Calculated properties

* bare TiN(100) versus amorphous Al2O3 with 7.2 OH per nm², initial uptake of bis(tert-butylimido)bis(dimethylamido)molybdenum after the inhibitor butanal (100 Pa; a layer with a one-molecule gap in each cell wherever it stays), precursor at 10 Pa: transition-state theory on r2SCAN+rVV10 (no better than guessing on published processes) (remark: this method missed its lab check on sticking probabilities; first steps on ideal surfaces, not a film's selectivity; one patch of a glass that a learned potential made; the slab has a lower form; this approach missed its lab check on selectivity; uptake on Al2O3 is rough; uptake on TiN(100) is rough) log10 of the uptake rate on TiN(100) over that on Al2O3 (150 °C) -27.3